We ran transition-state theory on HSE06-D3(BJ)//r²SCAN+rVV10 on MoO2Cl2 adsorbed on a full inhibitor layer of acetic acid (bound by AcOH + NH2* → C2H3O2* + NH3; 4.3 per nm²) on a-Si3N4 with an areal density of 4.3 per nm² for NH2 and 4.3 per nm² for NH (1.16 nm² cell, gas at 10 Pa) (remark: not checked against measurements; one patch of a glass that a learned potential made; the slab has a lower form; with estimated vibrations) and found that its log10 of the equilibrium fractional coverage by the intact molecule, ignoring reactions (400 °C) is -4.7.